Computed values

r²SCAN run on BaGa3Mg intermetallic (I4mm) finished: density = 5.111 g/cm³, mean distance to the nearest neighbour = 2.870 Å, lattice constant a = 4.578 Å, lattice constant c = 11.50 Å, mean distance from the Mg site to its 5 nearest neighbours = 2.764 Å
r²SCAN run on CdZn5S6 (Pmm2) finished: density = 4.277 g/cm³, mean distance to the nearest neighbour = 2.350 Å, lattice constant a = 3.855 Å, lattice constant b = 11.63 Å, lattice constant c = 5.470 Å, mean distance from the S site to its 4 nearest neighbours = 2.370 Å
r²SCAN run on Sr2Ni2In3Sn3 intermetallic (C2) finished: density = 6.756 g/cm³, mean distance to the nearest neighbour = 2.701 Å, lattice constant a = 6.615 Å, lattice constant b = 11.13 Å, lattice constant c = 6.631 Å, β of the conventional cell = 91.13 °
r²SCAN run on Sr2MgAg intermetallic (R3m) finished: density = 3.283 g/cm³, mean distance to the nearest neighbour = 3.121 Å, lattice constant a = 4.738 Å, lattice constant c = 24.00 Å, mean distance from the Ag site to its 3 nearest neighbours = 2.735 Å
PBEsol run on ScTaN2O (Ima2) finished: density = 7.827 g/cm³, mean distance to the nearest neighbour = 2.045 Å, lattice constant a = 7.701 Å, lattice constant b = 5.352 Å, lattice constant c = 5.558 Å, mean distance from the Sc site to its 5 nearest neighbours = 2.180 Å
PBEsol run on TeSe (C2) finished: density = 6.140 g/cm³, mean distance to the nearest neighbour = 2.669 Å, lattice constant a = 13.28 Å, lattice constant b = 4.159 Å, lattice constant c = 7.237 Å, β of the conventional cell = 123.0 °
PBEsol run on AuMgBi intermetallic (R-3m) finished: density = 9.713 g/cm³, mean distance to the nearest neighbour = 2.754 Å, lattice constant a = 4.675 Å, lattice constant c = 23.32 Å, mean distance from the Au site to its 10 nearest neighbours = 3.190 Å
HSE06 run on ordered Mg0.25Hg0.5Zn0.25Te0.75S0.25 (Cm) finished: density = 6.154 g/cm³, mean distance to the nearest neighbour = 2.560 Å, lattice constant a = 8.883 Å, lattice constant b = 8.876 Å, lattice constant c = 7.601 Å, β of the conventional cell = 125.3 °